Simulation summary

rev-vdW-DF2 gives the reaction MoH2Cp2* + H* → MoHCp2* + H2* on Si-terminated tetragonal MoSi2(112) a Mo–H distance in the transition state, breaking bond of 2.13 Å, a d<sub>TS</sub>(H–H) of the forming bond of 0.92 Å, a modulus of the imaginary harmonic frequency of the transition structure on a rigid slab of 78 cm^-1, a net adsorbate charge at the transition state from Bader analysis of 0.13 e and a zero-point energy contribution to the forward activation barrier of -0.07 eV. rev-vdW-DF2 predicts that the reaction MoH2(Cp)* → MoH(Cp)* + H* on Mo(110) has a Mo–H distance in the transition state, breaking bond of 2.98 Å, a modulus of the imaginary harmonic frequency of the transition structure on a rigid slab of 646 cm^-1, a net adsorbate charge at the transition state from Bader analysis of -0.65 e and a zero-point energy contribution to the forward activation barrier of -0.05 eV.